Within DD-PBE0 on HSE06 geometries, Ir on Al's site in wurtzite AlN (P63mc) (charge -2, spin 1, about C3v symmetry, nucleus: Al with 4 N at 1.84 to 1.92 Å, 2.76 Å from the atom with the most spin, mean of 3 alike) is found to have a quadrupole coupling eQVzz/h of ²⁷Al of -4.70 MHz and a net spin on the atom (in its Voronoi cell) of 0.017 electrons.

A nearest-neighbor Hf_Al–F_O pair in alpha-Al2O3 (R-3c) (charge +1, spin 1/2, about C1 symmetry, nucleus: Al with 6 O at 1.81 to 1.99 Å, 3.55 Å from the atom with the most spin) was studied in HSE06, where its quadrupole coupling eQVzz/h of ²⁷Al equals -4.60 MHz, its field-gradient asymmetry η equals 0.39, its net spin on the atom (in its Voronoi cell) equals 0.005 electrons, its net s spin on the atom (in its PAW sphere) equals 0.002 electrons, its net p spin on the atom (in its PAW sphere) equals 0.002 electrons and its net d spin on the atom (in its PAW sphere) equals 0.001 electrons.